Computed values

r²SCAN+rVV10, harmonic gives PtRbCsP2 (Cmcm, No. 63) (element: Rb) a root-mean-square displacement of Rb along one axis at 298 K by r2SCAN with dispersion forces of 0.165 Å.